Task: estimate the PBEsol on HSE06 geometries result for a pair made of Si on the Hf site and Si on the Hf site (Si_Hf–Si_Hf) in HZO (Pc) (polar orthorhombic phase, Hf and Zr in alternate (001) planes, charge +1, spin 1/2, about C1 symmetry, nucleus: Zr with 7 O at 2.09 to 2.29 Å, 3.7 Å from the atom with the most spin) (remark: a lower, rearranged state exists; the isotropic part lacks core polarization).
Answer: axial hyperfine parameter b of ⁹¹Zr (defined by A∥ = a + 2b) -0.33 MHz

Task: estimate the DD-r2SCAN result for C on O's site next to interstitial Li in alpha-quartz SiO2 (P3221) (net spin 1 μB at charge +2 and 2 μB at charge +1, in a metastable form at charge +1) (remark: one charge is never the lowest (negative U); the pair isn't bound at some charges; one vibration describes it poorly; the carrier changes its orbital on the way; such barriers missed their lab check, and real ones can be far lower).
Answer: nonradiative electron capture barrier in the Marcus approximation, charge state +2 before capture 0.44 eV

Task: estimate the r²SCAN result for a pair made of Mg on the Ga site and Li on the Ga site (Mg_Ga–Li_Ga) in hexagonal gallium nitride (M_tot = 1 μ_B at q = 0, M_tot = 2 μ_B at q = -1, metastable state at q = -1) (remark: the spin is unsure).
Answer: ΔQ (0/-1) 3.41 amu^½ Å and peak atomic displacement for the 0/-1 charge-state pair 0.32 angstrom

Task: estimate the rev-vdW-DF2 result for an ordered monolayer of the carboxylic acid C7HF5O2 (R-COOH → RCOO* + H*, R = pentafluorophenyl, H* on a surface anion) on bare rutile SnO2(110) (1.86 molecules per nm², 2 per cell) (remark: not checked against measurements; sensitive to the slab's thickness).
Answer: reaction energy per molecule relative to the uncoated surface and gas-phase molecules (negative = favorable) -2.82 eV and grafting energy per unit area from the vapour onto the ungrafted surface (negative = favourable) -5.3 eV/nm²

Q: What does HSE06-D3(BJ)//r2SCAN+rVV10 give for the etch step (*Ge)2GeF2 + HCl(g) → (*Ge)GeClF2 + *GeH (HCl breaking the Ge-Ge back bond; once the site has reacted with 1 F2) on Ge(111), with one F on each top Ge atom (1.25 nm² cell) (remark: not checked against measurements; an adsorbed atom starts beneath the surface; other bonds change too)?
A: The reaction energy relative to the separated reactants is 0.05 eV.

Q: What does r2SCAN+rVV10 give for the reaction Sn(OCH3)2* + 2 F* → Sn vacancy + SnF2(OCH3)2(g) at a top Sn atom (originally bonded to 6 F) on SnF4(001) (1.65 nm² cell) (remark: not checked against measurements)?
A: The ΔE_des of the etch product is 4.82 eV.

Q: What does PBEsol ΔSCF on HSE06 geometries give for an O atom (bonded to 2 Hf at 2.03 to 2.04 Å and 1 Zn at 2.07 Å; 2.4 Å from the defect's centre; 1.5 Å into the amorphous HfO2 from the interface) at an O vacancy with added NH (charge 0; 0.1 Å into the amorphous In3GaZn2O8 from the interface) in a stack of non-crystalline HfO2 layer over a non-crystalline In3GaZn2O8 underlayer (remark: atoms' shifts narrowly missed their lab check; one small model of the interface; a lower structure may be missing)?
A: The O 1s CLS vs. the same atom with the defect absent is -0.04 eV, the initial-state contribution to the O 1s core-level shift relative to the same atom without the defect is -0.02 eV and the final-state term of ΔEB(O 1s) relative to the same atom in the defect-free model is -0.02 eV.

Q: What does GGA-PBEsol give for the band of the O-H stretch of OH bonded to Ga (one mode per cell) at the reacting site after the step O-SiH3* + H2O → O-SiH2(OH)* + H2 (earlier: SiH3(NiPr2) binds at O-H and loses NiPr2 as HNiPr2) on a-InGaZnO4 surface at a coverage of 6.9 OH/nm² (1.2 nm² per periodic cell) (remark: one small patch, and a learned potential made the glass; the product may have lower forms)?
A: The avg. bond length (stretching bonds) is 0.972 angstrom.

Q: What does r²SCAN give for Bi solute in hexagonal tantalum nitride (P-6m2) (Δμi ≤ 0 and vacancy E_f ≥ 0 as the only bounds on the rich limits, no limits from other compounds) (remark: this method missed its lab check; this route is in doubt)?
A: The Q (V_Ta mechanism, equilibrium, Ta-rich, from the most stable site) is 6.70 eV, the activation energy for N-vacancy-mediated diffusion at equilibrium under Ta-rich conditions, referenced to the most stable site is 10.70 eV, the activation energy for Ta-vacancy-mediated diffusion at equilibrium under N-rich conditions, referenced to the most stable site is 4.04 eV and the Q (V_N mechanism, equilibrium, N-rich, from the most stable site) is 18.66 eV.

Q: What does RPBE ΔSCF on r2SCAN+rVV10 geometries give for a surface Ti atom (bonded to 8 Si, and to Br of the adsorbate; 0.1 Å above the adsorbate-free surface's top heavy atom; one of 2 alike) beside intact adsorbed TiBr4 on clean C54 TiSi2(001) surface (θ = 0.64 nm⁻²) (remark: its lab check passed, but had no case like this; the thin slab distorts; the surface is metastable, as it has a lower form; partly dissociated, with a bond stretched by over 18%)?
A: The Ti 2p3/2 CLS relative to the substrate component is 0.65 eV.

Task: estimate the r2SCAN ΔSCF on r2SCAN+rVV10 geometries result for a Cl atom (bonded to Mo; accepting 2 H bonds from O) of intact adsorbed MoO2Cl2 on hydroxylated m-HfO2(-111) surface with terminal OH, bridging OH and H2O coverages of 2.3, 2.3 and 2.3 nm⁻² (θ = 0.76 nm⁻²) (remark: not checked against measurements; a bond of the surface opens).
Answer: Cl 2p3/2 core-electron binding energy shift (ΔCEBE) relative to Cl bound to Mo in an isolated MoO2Cl2 molecule -3.50 eV, ΔBE_initial(Cl 2p3/2) vs. Cl bonded to Mo in MoO2Cl2(g) -2.21 eV and core-hole screening part of the Cl 2p3/2 CLS relative to Cl bonded to Mo in an isolated MoO2Cl2 molecule -1.29 eV

Q: What does rev-vdW-DF2 give for 2% biaxially tensile-strained free-standing ML 2H-MoS2 containing one F_S defect (remark: such values missed their lab check)?
A: The charge-state transition level (0/+1) referenced to the VBM is 0.68 eV, the donor ionization energy (0/+1) is 0.63 eV and the ε(+1/0) vs. vacuum is -5.38 eV.

Q: What does DLPNO-CCSD(T)/CBS//B3LYP-D4 plus ωB97M-V/SMD solvation give for the transformation of HF plus Ge(OH)(OGeOH) into GeF(OH) plus Ge(OH)2 under aqueous conditions (undissociated species, c = 1 mol/L, pure H2O as implicit solvent only) (remark: checked against only a few measurements; the continuum hydrates HF too weakly)?
A: The free-energy change ΔG from reactants to products at 25 °C is -31.9 kJ/mol.

Task: estimate the HSE06 on r2SCAN geometries result for an O atom (bonded to 4 In; 3.94 Å from the defect) at an O vacancy holding one H (charge +1; as H on metal; the missing O was bonded to 3 In; nearest metals In at 2.1 Å, In at 2.3 Å, In at 2.5 Å, In at 3.1 Å and In at 3.2 Å) in non-crystalline In–Ga–Zn oxide with [In]:[Ga]:[Zn] = 4:1:1 (remark: such values missed their lab check; a learned potential made the glass).
Answer: ¹⁷O quadrupolar coupling constant C_Q -2.26 MHz

Q: What does harmonic transition-state theory on RPBE//rev-vdW-DF2 give for the reaction CHCHCCH* → CHCCH* + CH* on Mo/Si-terminated tetragonal MoSi2(110)?
A: The log10(k1/s⁻¹), forward step, T = 200 °C is -1.9, the log10(k1/s⁻¹), forward step, T = 300 °C is 0.9, the log10(k1/s⁻¹), forward step, T = 400 °C is 2.8 and the log10 kb (s⁻¹ per site, unit coverages) at 300 °C is -3.0.

Q: What does r²SCAN give for a Zn atom (bonded to 4 O; 2.88 Å from the defect) at interstitial H (charge -1; as H on metal; nearest metals In at 1.9 Å, In at 2.1 Å, Zn at 2.7 Å, Zn at 2.9 Å and In at 3.1 Å) in non-crystalline In–Ga–Zn oxide with [In]:[Ga]:[Zn] = 5:1:6 (remark: not checked against measurements; a learned potential made the glass; usually not the lowest form at this charge; without the cell's charged background, about 0.2 eV higher per unit of positive charge; with the core hole its sign may differ)?
A: The initial-state Zn 1s core-level binding energy shift relative to the Zn average in the defect-free film is 0.07 eV and the initial-state Zn 1s core-level binding energy shift relative to the same atom in the defect-free structure is -0.36 eV.

Q: What does HSE06 on r2SCAN geometries give for an O atom (bonded to 2 In and 2 Zn; 2.72 Å from the defect) at an O vacancy holding one H (charge -1; as H on metal; the missing O was bonded to 4 In; nearest metals In at 2.0 Å, In at 2.2 Å, In at 2.3 Å, In at 2.6 Å and Zn at 3.5 Å) in amorphous In-Zn-O with In:Zn = 2:1 (remark: such values missed their lab check; a learned potential made the glass; it may ionize in a larger cell; metals trap two of the electrons, and in HSE06 such forms are almost never as stable as charge +1)?
A: The ¹⁷O quadrupolar coupling constant C_Q is 4.09 MHz.

Task: estimate the RPBE//r2SCAN+rVV10 result for the reaction H2O(g) → O(surface) + H2(g) on O/Au(111) with 27.5 O atoms nm⁻² adsorbed on the originally clean surface (0.87 nm² slab cell) (remark: r2SCAN+rVV10 missed its lab check; a rebuilt layer, which a real surface needn't reach).
Answer: mean energy of reaction for building up this coverage from zero 2.62 eV

Task: estimate the r2SCAN ΔSCF on r2SCAN+rVV10 geometries result for a Cl atom (in Cl2Si; bonded to Si; one of 2 alike) of the adsorbed product of the step SiCl3* → SiCl2* + Cl* (earlier: Si2Cl6 dissociates at its bond to SiCl3; SiCl3 = trichlorosilyl) on clean monoclinic ZrO2(-111) slab (θ = 0.75 nm⁻²) (remark: its lab check passed, but had no case like this; the product may have lower forms).
Answer: BE(Cl 2p3/2) relative to E_vac of the surface prior to adsorption (single-line experimental calibration) 204.42 eV

Task: estimate the HSE06 on r2SCAN geometries result for an In atom (bonded to 4 O; 3.57 Å from the defect) at an O vacancy holding one H (charge +1; as H on metal; the missing O was bonded to 1 In, 1 Ga and 1 Zn; nearest metals Ga at 1.9 Å, Zn at 2.2 Å, Zn at 2.7 Å, In at 3.0 Å and Ga at 3.7 Å) in amorphous In-Ga-Zn oxide (In:Ga:Zn = 2:1:2) (remark: such values missed their lab check, which had only other elements; a learned potential made the glass).
Answer: ¹¹⁵In NMR quadrupolar coupling parameter C_Q -214 MHz

Task: estimate the r2SCAN with a full core hole result for an O atom (neighbours Ga at 1.82 Å (which has 4 O), Ga at 1.88 Å (4 O), In at 2.15 Å (5 O)) in non-crystalline In–Ga–Zn oxide with [In]:[Ga]:[Zn] = 1:2:1 (quenched sample no. 7, free of defects, convolved with a 1 eV broadening function, energies calibrated on the observed peak of ZnO) (remark: not checked against measurements; a learned potential made the glass).
Answer: σ_peak (O K-edge absorption, 1st of 4 peaks) 1.08 Mb, O K-edge XAS intensity at the top of peak 2 of 4 (as a cross section) 0.91 Mb, photoabsorption cross-section σ at the 3rd of 4 O K-edge peaks 0.76 Mb and absolute height of the 4th of 4 oxygen K-edge XAS peaks 0.40 Mb

Task: estimate the ωB97X-D3(BJ) result for the gas-phase protolysis Al(CH3CH(CH3)O)(CH3)2 + PH3 → Al(CH3)2(PH2) + CH3CH(CH3)OH.
Answer: molar reaction entropy ΔrS at T = 298 K and p = 1 bar 24.8 J/(mol K) and ZPE contribution to the enthalpy of reaction 6.6 kJ/mol

Q: What does HSE06 on r2SCAN geometries give for an O atom (bonded to 1 In, 1 Ga and 1 Zn; 2.74 Å from the defect) at interstitial H (charge -1; as H on metal; nearest metals Zn at 1.6 Å, Zn at 1.8 Å, In at 2.6 Å, Ga at 3.1 Å and Ga at 3.4 Å) in amorphous In-Ga-Zn oxide (In:Ga:Zn = 2:3:1) (remark: such values missed their lab check; a learned potential made the glass; usually not the lowest form at this charge; includes a lasting rearrangement of the glass)?
A: The ¹⁷O quadrupolar coupling constant C_Q is 5.46 MHz.

Task: estimate the RPBE on rescaled r2SCAN geometries result for the Mo_Al-N_i pair in cubic aluminum (Fm-3m) (108-atom host supercell) (remark: not checked against measurements; the interaction reaches far, so further shells and periodic images may matter; may not be converged with the k-mesh).
Answer: binding energy Eb in the most energetically favorable arrangement identified (positive values indicate attraction) 0.097 eV

Task: estimate the r2SCAN ΔSCF result for an O atom (neighbours Ga at 1.79 Å (which has 4 O), Zn at 1.99 Å (5 O), In at 2.17 Å (6 O); 3.92 Å from the defect) at an O vacancy (charge 0; the missing O was bonded to 2 In, 1 Ga and 1 Zn; nearest metals In at 1.7 Å, Ga at 1.8 Å, Zn at 2.2 Å, In at 2.4 Å and In at 3.4 Å) in non-crystalline In–Ga–Zn oxide with [In]:[Ga]:[Zn] = 3:2:1 (remark: not checked against measurements; a learned potential made the glass).
Answer: ΔEB(O 1s) with respect to the pristine-film O average -0.34 eV

Task: estimate the HSE result for a pair made of the Ni interstitial and substitutional Se (Ni_i–Se_Si) in diamond cubic silicon (Fd-3m) (lowest-energy configuration for each charge state) (remark: it may have changed its form).
Answer: ε(+1/0) − E_VBM at -2% (001) biaxial strain, lowest-energy orientation 0.540 eV

Task: estimate the r²SCAN result for a Ga dangling bond backed by two As atoms and one O atom near the Al2O3 interface with the cation-terminated (001) face of In0.5Ga0.5As (0.5 Å into the In0.5Ga0.5As from interface 1, the upper cation-terminated (001) face of In0.5Ga0.5As against Al2O3, total charge 0, reaction: Ga-H → H in one of that atom's back bonds) (remark: one path at one site in one model; the bonds that change differ from those named; not checked against measurements).
Answer: Ea,fwd 1.33 eV, barrier height for the reverse reaction 0.05 eV and reaction energy 1.29 eV

Task: estimate the r2SCAN+rVV10 result for HCOOH adsorbate on the clean (0001) surface of titanium (undissociated, 0.84 molecules/nm²) (remark: the slab's magnetism is unchecked; the slab's magnetism is probably much exaggerated; at best metastable, as a reacted form is lower in r2SCAN+rVV10).
Answer: deformation energy of the surface 0.21 eV, adsorbate distortion energy 3.51 eV, E_int between the deformed adsorbate and surface -6.65 eV, nonlocal dispersion contribution to the adsorption energy -0.28 eV, change in zero-point vibrational energy on adsorption -0.02 eV and maximum adsorbate vibrational wavenumber (harmonic approximation) 3663 cm-1

Q: What does HSE06 on r2SCAN geometries give for a Zn atom (bonded to 4 O; 3.07 Å from the defect) at interstitial H (charge +1; as a hydroxyl; nearest metals Zn at 2.3 Å, Ga at 2.4 Å, Zn at 2.5 Å, Ga at 2.6 Å and Zn at 3.1 Å) in amorphous In-Ga-Zn oxide (In:Ga:Zn = 1:1:4) (remark: such values missed their lab check; a learned potential made the glass; includes a lasting rearrangement of the glass)?
A: The C_Q(⁶⁷Zn) is -11.5 MHz.

Task: estimate the r²SCAN result for cubic palladium (Fm-3m) ((111)[-1-12] shear loading, all other σij = 0) (remark: a lower, probably false magnetic state was set aside; past the first instability in r2SCAN).
Answer: lowest Christoffel eigenvalue ρv² over all propagation directions at 10.5% shear strain -1.2 GPa, lowest Christoffel eigenvalue ρv² over all propagation directions at 14% shear strain -5.1 GPa, lowest Christoffel eigenvalue ρv² over all propagation directions at 17.5% shear strain -5.7 GPa and lowest Christoffel eigenvalue ρv² over all propagation directions at 22.8% shear strain -6.3 GPa

Q: What does HSE give for interstitial H near the interface of Si2N2O on Si(001) (5.6 Å into the Si from interface 1, bonded to 2 Si at charge +1, bonded to 1 Si at charge -1, Fermi level at the VBM of Si, against H2 molecules) (remark: one site in one model; its depth differs with its charge; not checked against measurements)?
A: The E_form(q = -1) is 2.42 eV.

Task: estimate the RPBE result for a single W adatom on Ru(0001) with W in a quarter of its top layer (remark: the same calculation in r2SCAN+rVV10 missed its lab check on metal adatoms; the added element's arrangement is assumed).
Answer: adsorption energy relative to the free atom (negative = bound) -6.471 eV